First-principles data

crystal  symmetry  functional  result
RbKZn₂Sb₂  P3̄m1  r2SCAN+rVV10  average phonon frequency of the Rb atoms 71 cm^-1; average phonon frequency of the K atoms 107 cm^-1; average phonon frequency of the Zn atoms 138 cm^-1; average phonon frequency of the Sb atoms 104 cm^-1
aeschynite-type YCrWO₆  -  r2SCAN+U  average phonon frequency of the Y atoms 186 cm^-1; average phonon frequency of the Cr atoms 318 cm^-1; average phonon frequency of the W atoms 200 cm^-1; average phonon frequency of the O atoms 471 cm^-1
Mn₃Cr₃O₈  C2/m  r2SCAN+U  average phonon frequency of the Mn atoms 232 cm^-1; average phonon frequency of the Cr atoms 314 cm^-1; average phonon frequency of the O atoms 463 cm^-1
PbO₂  C2/m  r2SCAN  DOS-weighted average phonon frequency ω_av 299 cm^-1; Debye temperature from the first moment of the phonon density of states 574 K; largest phonon DOS gap 25 cm^-1; zero-point energy 55.6 meV atom⁻¹; constant-volume specific heat (Cv, 298 K) 0.255 J g⁻¹ K⁻¹
MgZrWO₆  P4₂nm  r2SCAN  average phonon frequency of the Mg atoms 302 cm^-1; average phonon frequency of the Zr atoms 205 cm^-1; average phonon frequency of the W atoms 183 cm^-1; average phonon frequency of the O atoms 452 cm^-1
Mg14CdZnO16  Pmmm  r2SCAN  average phonon frequency of the Mg atoms 335 cm^-1; average phonon frequency of the Cd atoms 174 cm^-1; average phonon frequency of the Zn atoms 192 cm^-1; average phonon frequency of the O atoms 431 cm^-1
K2S2O7  C2/c  r2SCAN  average phonon frequency of the K atoms 122 cm^-1; average phonon frequency of the S atoms 665 cm^-1; average phonon frequency of the O atoms 502 cm^-1
CrB-type ScSi  Cmcm  r2SCAN  average phonon frequency of the Sc atoms 216 cm^-1; average phonon frequency of the Si atoms 294 cm^-1